Simulation summary

At the r2SCAN level, Sr₂AgCuS₂F₂ [P4̄m2] shows an effective mass of electrons in the (001) plane of 0.35 m0 and a m_e*[001] of 0.52 m0.